Simulation summary

Ti₂Se₃Te (P6̄m2, no. 187), -1.2% strain applied along the [0001] axis; r2SCAN+D3(BJ); cell length a 3.546 Å; unit cell dimension c 25.46 Å; density ρ 5.513 g/cm³; mean NN distance 2.622 Å; minimum distance from Te to its nearest neighbors 2.740 Å; maximum first-shell Te–neighbour separation r_max 2.740 Å
Ti₄SnSiC₂ (P6̄m2, no. 187), +0.5% strain applied along the [112̄0] axis; DFT (r2SCAN); cell length a 3.112 Å; unit cell dimension c 13.22 Å; density ρ 5.407 g/cm³; mean NN distance 2.296 Å; minimum distance from Sn to its nearest neighbors 2.948 Å; maximum first-shell Sn–neighbour separation r_max 3.127 Å